{"compound": "Cl at the (210)[001] Σ5 STGB of bcc Mo", "system": "1.13 solute atoms/nm²", "method": "RPBE", "remark": "the same calculation in r2SCAN missed its lab check", "strongest-binding-site segregation energy, relative to the most stable site in bulk Mo (negative if bound) [eV]": -2.34}